crystal	space group	case	method	remark	result	lab value
tetragonal CaInN	P4/nmm	-	HISS	-	density of states within about 0.4 eV of the Fermi level 0.118 states/eV per atom	-
AlCTa2 MAX phase	-	Sc-on-Ta substitution (ScTa), 1/16 substitution	r2SCAN	-	density of states within about 0.4 eV of the Fermi level 0.280 states/eV per atom	-
1T-SiTe2	P-3m1	As substituting for Te, 1 in 36	r2SCAN+rVV10	doubtful	density of states within about 0.4 eV of the Fermi level 0.357 states/eV per atom	-
orthorhombic Si8TiW2Zr	C222	-	OFR2	-	density of states within about 0.4 eV of the Fermi level 0.310 states/eV per atom	-
chalcopyrite lithium aluminum ditelluride	-	Zn-on-Al substitution (ZnAl), 1/10 substitution	mBEEF	doubtful: it includes the strain energy of another functional's geometry	substitution energy 1.68 eV	-
monoclinic mercuric cyanamide	P21/c	Ge-on-N substitution (GeN) (3-fold site), 1/16 substitution	rVV10	-	substitution energy 0.65 eV	-
monoclinic InN4ScY2	C2/m	neutral Y vacancy (VY) (site 1 of 2), pure-element reservoirs, 32-atom supercell	r2SCAN	-	formation energy 9.70 eV	-
Ba2UCu2S5	C2/m	neutral Cu vacancy, 30-atom cell	PBEsol+SOC	doubtful: the moment doesn't fit the electron count, so bands are partly filled on this k-mesh	net spin moment of the cell 3.924 μB; largest spin moment on one atom 1.375 μB; largest orbital moment on one atom, in size 1.812 μB	-
orthorhombic Cu3SbSe4	Pmm2	-	r2SCAN	-	lattice constant a 3.999 Å; lattice constant b 8.109 Å; lattice constant c 5.640 Å; density 5.705 g/cm³; mean distance to the nearest neighbour 2.415 Å; mean distance from Sb to its 4 nearest neighbours 2.698 Å	Cu3SbSe4 (sphalerite): density 6 g/cm³ (experimental)
Nb3Ti3Zr	-	(001)-oriented film, around 15 Å in thickness, indices relative to the ordered structure's axes, outermost Zr exchanged for Hf	HSE12s	-	density of states within about 0.2 eV of the Fermi level 1.132 states/eV per atom	-
triclinic BiIn3Sb2Te9	P1	neutral Bi-on-In antisite (BiIn) (site 3 of 3), pure-element reservoirs, 30-atom supercell	rVV10	-	formation energy 0.07 eV	-
magnesium metasilicate post-perovskite	-	Se-on-Si substitution (SeSi), 8.33% Se doping	DD-r2SCANH	-	calculated widest gap near the Fermi level 5.658 eV; calculated gap between filled and empty levels 5.658 eV	undoped MgSiO3 (enstatite, Pbca): band gap 8.8 eV (300 K, normal-incidence specular reflectance)